## LiPt2Al [I4/mmm]
r2SCAN results
formation energy: -1.01 eV atom⁻¹

## SrFe5Ni4Si4 [#140]
r2SCAN results
formation energy: -0.32 eV atom⁻¹

## Ca2HfCrC2N2 [#194]
r2SCAN results
formation energy: -0.94 eV atom⁻¹

## K10MgSc8GeS20 [#10]
HSE06 results
formation energy: -1.74 eV atom⁻¹